First-principles data

According to PBEsol+D3(BJ), MgZn2S3 (space group Cm, No. 8) (Imm2 order) has a calculated Eg of 2.54 eV.
At the MACE-MPA-0 (machine-learned potential) level, TaVO4 (space group P-42_1m, No. 113) shows a wavenumber of the lowest-lying optical phonon at the Brillouin zone centre (negative if imaginary) of 120.5 cm^-1.